Task: estimate the HSE06 result for the (In(Si) + Al(Si)) complex in diamond cubic Si (No. 227) (charge -1, spin 1/2, about C3v symmetry, nucleus: Si with 4 Si at 2.35 to 2.36 Å, 5.81 Å from the atom with the most spin, mean of 3 alike) (remark: the isotropic part lacks core polarization).
Answer: ²⁹Si A-tensor principal component of least magnitude -7.32 MHz, intermediate-magnitude principal value of the ²⁹Si hyperfine tensor -7.60 MHz and ²⁹Si A-tensor eigenvalue of greatest magnitude -12.2 MHz